Calculated properties

Task: estimate the optB88-vdW//rev-vdW-DF2 result for the reaction CH3CH* → CH3C* + H* on Mo/Si-terminated tetragonal MoSi2(110) (remark: not checked against measurements).
Answer: surface reaction energy ΔE, each adsorbate in its own cell -0.49 eV

Q: What does LAK on r2SCAN geometries give for an H atom (neighbours In at 1.78 Å (which has 4 O), In at 2.14 Å (5 O); nearest O at 2.61 and 2.83 Å) at an O vacancy holding two H (charge 0; as two H on metals; the missing O was bonded to 2 In and 2 Zn; nearest metals In at 1.9 Å, In at 2.2 Å, Zn at 2.3 Å, Zn at 2.3 Å and Ga at 3.4 Å) in amorphous InGaZnO4 of low density (5.24 g/cm³) (remark: such values missed their lab check, which had only other elements; a learned potential made the glass)?
A: The ²H C_Q is 0.055 MHz and the quadrupole asymmetry parameter η is 0.34.

Q: What does optB88-vdW//rev-vdW-DF2 give for O adatom on Ir(211) precovered with 3.7 O atoms per nm² (1.09 nm² cell) (remark: the same calculation in rev-vdW-DF2 missed its lab check on clean surfaces)?
A: The E_form using H₂O gas and H₂ gas as references is 0.79 eV and the coverage-induced change in adsorption energy from the clean surface (positive if weaker) is 1.05 eV.

Task: estimate the HSE06 hybrid DFT result for a Si dangling bond backed by two Si and one Ge near the interface of the HfO₂/SiO₂ stack on Si₀.₇₅Ge₀.₂₅(001) strained to Si (0.4 Å into the Si0.75Ge0.25 from interface 1, the upper (001) face of Si0.75Ge0.25 against SiO2, total charge +1, reaction: Si-H + H on an anion → bare Si + H2) (remark: one path at one site in one model; this method missed its lab check).
Answer: barrier height for the reverse reaction 0.85 eV

Task: estimate the HISS + one-dimensional multiphonon theory with HSE06 coupling result for a Pd dopant on an Al site (PdAl) in alpha-alumina (net spin 2 μB at charge -1 and 1 μB at charge -2) (remark: the carrier changes its orbital on the way; from an extrapolated curve; such values missed their lab check badly, and real capture can be far faster).
Answer: direct MPE electron capture cross section at 300 K (initial charge -1) 1.9e-21 cm²

Task: estimate the optB88-vdW//rev-vdW-DF2 result for the reaction 5 Al(CH3CH(CH2)CH3)3(g) + 2 Co(CO)3(NO)(g) → Co2Al5(s) + 15 CH3C(CH2)CH3(g) + 6 CO(g) + 15/2 H2(g) + 2 NO(g) (remark: this method missed its lab check, putting depositions too far uphill).
Answer: ΔE_elec of reaction 15.33 eV, Gibbs free energy change at 200 °C for gaseous reactants and products each at 1 bar -3.34 eV, Gibbs free energy change at 300 °C for gaseous reactants and products each at 1 bar -6.69 eV and Gibbs free energy change at 400 °C for gaseous reactants and products each at 1 bar -10.04 eV

Task: estimate the ωB97X-D3(BJ) result for the transition state of the gas-phase silylation Ti(N(CH3)2)4 + SiH4 → Ti(N(CH3)2)3(SiH3) + HN(CH3)2 (singlet path).
Answer: r(H–N) for the bond being formed 1.10 Å and Mayer bond order between the bond-forming H and N atoms 0.66

Q: What does r2SCAN meta-GGA give for an H atom (neighbours Ga at 1.57 Å (which has 4 O); nearest O at 2.27 and 2.41 Å) at interstitial H (charge -1; as H on metal; nearest metals Ga at 1.6 Å, Ga at 2.3 Å, Ga at 2.6 Å, Ga at 2.7 Å and Ga at 3.1 Å) in non-crystalline Ga₂O₃ (remark: such values missed their lab check, which had only other elements; a learned potential made the glass; usually not the lowest form at this charge; includes a lasting rearrangement of the glass)?
A: The ²H C_Q is 0.071 MHz and the quadrupole asymmetry parameter η is 0.18.

Task: estimate the r2SCAN ΔSCF on r2SCAN+rVV10 geometries result for a C atom (bonded to 3 C; C-C 1.35 to 1.51 Å; one of 2 alike) of gaseous pentamethylcyclopentadiene (C5Me5H) (isolated molecule).
Answer: C 1s core-electron binding energy (CEBE) relative to vacuum after calibration to a single measured line 289.22 eV, C 1s binding energy shift relative to C bonded to 4 H in gas-phase CH₄ -1.62 eV, initial-state part of BE(C 1s) − BE(1s of C bonded to 4 H in CH₄ gas) 0.20 eV and screening contribution to the C 1s binding energy shift with respect to C bound to 4 H atoms in gaseous CH₄ -1.82 eV

Q: What does harmonic transition-state theory on rev-vdW-DF2 give for the reaction SiI3CH2CHCH2* → SiI2CH2CHCH2* + I* on Si-terminated IrSi(011) (axes b < a < c) (remark: this method missed its lab check on barriers)?
A: The log10 of the rate constant of the forward reaction in s⁻¹ at 200 °C is 6.8, the log10 of the rate constant of the forward reaction in s⁻¹ at 300 °C is 7.9, the log10 of the rate constant of the forward reaction in s⁻¹ at 400 °C is 8.7, the log10(k_rev/s⁻¹) at 300 °C, per site at unit coverages is -8.3 and the log10 of the fraction of gas-phase collisions with the surface that lead to reaction at 300 °C is 0.0.

Task: estimate the ωB97M-V/SMD//B3LYP-D4 result for the aqueous cleavage of the Ti-O bond of TiF3-OTi(OH)3 (a cluster model of TiO2) by HF (3 further explicit waters, etchant at 1 mol/L, a path on which the metal first binds the new group) (remark: this method missed its lab check; no saddle was found, so a constrained structure stands in for it; includes the metal's uptake of water; the metal may hold too few waters; forms with a further bridge, which can be much lower, were left out).
Answer: relative free energy of TS2 at 25 °C (Ti-O cleavage, separated reactants taken as zero) -10.7 kJ/mol

Task: estimate the r2SCAN+rVV10 result for an inhibitor layer of HCOOH (bound by HCOOH → CHO2* + ½ H2) on bare (110) face of tungsten (1.48 nm² cell, 0.7 molecules per nm²).
Answer: mean interatomic distance of the O-W bonds to the surface 2.09 Å, average Bader charge on each molecule's largest adsorbed fragment -0.72 e and Δμ_z of the cell relative to the uninhibited surface, with z along the outward normal and positive meaning positive end outward 0.30 e Å

Q: What does r2SCAN ΔSCF on r2SCAN+rVV10 geometries give for a C atom (in C2H5S; bonded to 3 H and C) of the adsorbed product of the step OH* + EtSH → SEt* + H2O on hydroxylated (0001) surface of hexagonal La₂O₃ with 10.0 OH groups per nm² (coverage 0.83 per nm²) (remark: not checked against measurements; one of several forms of this termination; the surface is metastable, as it has a lower form; the product may have lower forms)?
A: The initial-state part of the C 1s shift (relative to C bonded to 3 H and C in gaseous EtSH) is -0.49 eV.

Q: What does transition-state theory with Eckart tunneling on PBE0-D3(BJ)//ωB97X-D3(BJ) give for the reaction WCl₅(g) + Si₂H₆(g) → W(SiH₃)Cl₄(g) + SiH₃Cl(g) (remark: not checked against measurements; strong spin-orbit coupling is left out)?
A: The log10 of the high-pressure-limit rate constant (cm³ molecule⁻¹ s⁻¹) at 100 °C is -28.5, the log10 of the high-pressure-limit rate constant (cm³ molecule⁻¹ s⁻¹) at 200 °C is -25.6, the log10 of the high-pressure-limit rate constant (cm³ molecule⁻¹ s⁻¹) at 300 °C is -23.6 and the log10 of the high-pressure-limit rate constant (cm³ molecule⁻¹ s⁻¹) at 400 °C is -22.2.

Task: estimate the r2SCAN+rVV10 result for polar orthorhombic (Pca2_1) HfO₂, Al on 6.25% of cation sites, Ce on 3.12% of cation sites, compensating O vacancies on 1.56% of O sites (stress-free, one quasi-random Hf29Al2CeO63 cell, uniform polarization reversal with the polar and spacer layers swapping roles) (remark: not checked against measurements; another path to the same state is lower).
Answer: ferroelectric switching energy barrier 78.4 meV per formula unit

Q: What does r2SCAN+rVV10 give for polar orthorhombic (Pca21) Hf0.5Zr0.5O2 with Lu on 6.25% of the cation sites and compensating vacancies on 1.56% of the O sites (stress-free, one quasi-random Hf15Zr15Lu2O63 cell)?
A: The effective coordination number around Lu is 6.3, the mean interatomic distance from Lu to its bonded neighbors is 2.217 Å, the effective coordination number around Hf is 6.7, the mean interatomic distance from Hf to its bonded neighbors is 2.131 Å, the effective coordination number around Zr is 6.6 and the mean interatomic distance from Zr to its bonded neighbors is 2.142 Å.

Q: What does RPBE//rev-vdW-DF2 give for N₂ adsorbed on the Ru(10-15) surface (remark: the same calculation in rev-vdW-DF2 missed its lab check)?
A: The ΔE_ads (negative for stable adsorption) is -0.12 eV and the E_form using NH₃ gas and H₂ gas as references is 1.49 eV.

Q: What does DFT (PBEsol) give for a Ge dopant on a Mg site (GeMg) in rock-salt magnesium oxide (charge +2)?
A: The radial distance R of the 6 nearest O atoms from Ge is 1.96 Å and the Ge–O stretching force constant for the 6 nearest O neighbors is 4.4 eV/Å².

Q: What does PBE0-D3(BJ) give for the gas-phase reaction TiCp(NMe2)3 + HF → TiCpF(NMe2)2 + HNMe2 (remark: not checked against measurements)?
A: The ΔH_rxn at 298 K is -108.4 kJ/mol and the entropy of reaction at 298 K and 1 bar is 32 J/(mol K).

Q: What does r2SCAN+rVV10 give for a free-standing (110) film of 4 cation layers cut from rutile (P42/mnm) TiO2 (at -2% biaxial strain, bare) (remark: not checked against measurements)?
A: The surface energy σ (mean of both faces, relative to the equally strained crystal) is 0.76 J/m2 and the abs(E_vac(top face) − E_vac(bottom face)) is 0.00 eV.

Task: estimate the CCSD(T)//ωB97X-D3(BJ) result for the dipolar dissociation (DD) channel e⁻ + SiOI → O⁻ + [SiI]⁺ + e⁻ (gas phase) (remark: not checked against measurements).
Answer: minimum energy thermochemically required for the reaction at 0 K 11.39 eV

Task: estimate the LC-ωPBE-D3(BJ)/SMD//B3LYP-D4 with no outer waters result for the aqueous equilibrium [WO3(OH)]⁻ + C2H2O4 ⇌ [WO2(C2O4)(OH)(H2O)]⁻ (ligand, in any protonation state: oxalate) (remark: not checked against measurements, and ωB97M-V/SMD's mean absolute error on binding constants is 8.1 log units).
Answer: common logarithm of the reaction equilibrium constant at 25 °C 10.6

Task: estimate the HSE06 hybrid DFT result for t-phase (P42/nmc) ZrO₂ with La and Ge dopants on 6.25% and 3.12% of the cation sites and compensating vacancies on 1.56% of the O sublattice (stress-free, one quasi-random Zr29La2GeO63 cell) (remark: the same calculation in r2SCAN+rVV10 missed its lab check; the tetragonal cell is distorted, and is tetragonal only on average).
Answer: ⟨ε^S⟩, static relative permittivity 37.1, lowest principal static dielectric constant at constant strain 23.0, intermediate principal value of the clamped static dielectric tensor 40.1 and largest principal static dielectric constant at fixed strain 48.3

Q: What does rev-vdW-DF2 give for a layer of adsorbed NO on Ni/Si-terminated NiSi(010) (lattice parameters b < a < c) (1.16 nm² cell) (remark: not checked against measurements)?
A: The adsorption energy per adsorbate averaged over the adlayer, 0.9 per square nanometre, negative if bound is -2.61 eV, the adsorption energy per adsorbate averaged over the adlayer, 3.5 per square nanometre, negative if bound is -2.65 eV, the adsorption energy per adsorbate averaged over the adlayer, 4.3 per square nanometre, negative if bound is -2.50 eV, the adsorption energy per adsorbate averaged over the adlayer, 5.2 per square nanometre, negative if bound is -2.36 eV and the adsorption energy per adsorbate averaged over the adlayer, 6.9 per square nanometre, negative if bound is -2.14 eV.